DFT results

tetragonal tungsten bronze Sr3Nb5O15 by r²SCAN → Fermi velocity (RMS average) 4.60 10⁵ m/s, ωp (E ∥ a) 1.28 eV, Drude plasma frequency for E ∥ b 1.28 eV, plasma frequency ωp along c 3.39 eV